Computed values

When Cd1 Mg1 O6 Zn4 (space group R3, rhombohedral) is calculated with PBE+D3(BJ), the mean electron effective mass is 0.16 electron masses.
We ran GGA-PBEsol on Ge1 Hf2 O8 Si1 (space group I-4, tetragonal) and found that its mean electron effective mass is 1.20 electron masses.
When S1 Se4 Zn5 (space group I-4m2, tetragonal) is calculated with GGA-PBEsol, the mean electron effective mass is 0.10 electron masses.
When Al1 Ga2 In1 O6 (space group Cm, monoclinic) is calculated with GGA-PBEsol, the mean electron effective mass is 0.25 electron masses.
We ran GGA-PBEsol on Ag1 Cs5 S2 Se1 (space group Cm, monoclinic) and found that its mean electron effective mass is 0.33 electron masses.
When a sheet of 3R-MoSSe (space group R3m) (2 layers) is calculated with optB86b-vdW (remark: doubtful), the mean electron effective mass is 0.55 electron masses.
We ran GLLB-SC on a two-dimensional (2D) nanosheet of Hg2 S1 Sb2 Se5 and found that its mean electron effective mass is 0.22 electron masses.
When Cd1 Cl12 Ge1 Hf2 (space group R-3m, rhombohedral) is calculated with rev-vdW-DF2 (remark: doubtful), the mean electron effective mass is 2.41 electron masses.
When Al4 Ga2 In1 O12 Y1 (space group R3, rhombohedral) is calculated with AM05, the mean electron effective mass is 0.31 electron masses.
We ran GGA-PBEsol on La2 Lu1 O6 Y1 (space group Pm, monoclinic) and found that its mean electron effective mass is 1.29 electron masses.
When N3 Si1 Y1 Zn1 (space group Cc, monoclinic) is calculated with revPBE, the mean electron effective mass is 0.68 electron masses.
When a two-dimensional (2D) nanosheet of Mg1 O2 Sn1 (space group Aem2, orthorhombic) (number of layers: 3) is calculated with GLLB-SC, the mean electron effective mass is 0.54 electron masses.
We ran DFT-LDA on Cd2 Cs1 F6 Rb1 (space group Fm-3m, cubic) and found that its mean electron effective mass is 0.40 electron masses.
When a two-dimensional (2D) nanosheet of tetradymite Bi2Te2S (number of layers: 2) is calculated with GGA-PBEsol, the mean electron effective mass is 0.08 electron masses.
When Mg2Hg2SeS3 (space group Fmm2) is calculated with GGA-PBEsol, the mean electron effective mass is 0.12 electron masses.
We ran r2SCAN+D3(BJ) on a two-dimensional (2D) nanosheet of bismuthinite (Bi2S3) (space group Pnma, orthorhombic) (number of layers: 2) and found that its mean electron effective mass is 0.28 electron masses.
We ran GGA-PBEsol on F8 Mg1 Zn3 (space group Immm, orthorhombic) and found that its mean electron effective mass is 0.46 electron masses.
We ran GGA-PBEsol on Sc4InN5 (space group Immm) and found that its mean electron effective mass is 0.29 electron masses.
When W3MoS4TeSe3 (space group Pm) is calculated with DFT-LDA (remark: doubtful), the mean electron effective mass is 0.56 electron masses.
When Al3 As4 Ga2 In1 P2 (space group P1, triclinic) is calculated with GGA-PBEsol, the mean electron effective mass is 0.09 electron masses.
When a sheet of Sc2Te3 (space group R-3m) (3 layers) is calculated with PBE+D3(BJ) (remark: doubtful: the gap is so narrow that the bands may be inverted), the mean electron effective mass is 0.45 electron masses.
We ran r2SCAN meta-GGA on As1 Cd1 P1 Sn1 (space group Cc, monoclinic) and found that its mean electron effective mass is 0.03 electron masses.
When Br2 Cs1 I2 K1 Rb2 (space group I-4m2, tetragonal) is calculated with GGA-PBE, the mean electron effective mass is 0.38 electron masses.
When As1 O10 P1 Sb2 (space group C2, monoclinic) is calculated with DFT-LDA, the mean electron effective mass is 0.52 electron masses.